{"compound": "trigonal ordered As2Se0.5S0.5", "space_group": "#164", "method": "rev-vdW-DF2", "average volume per atom [Å³ per atom]": 21.6}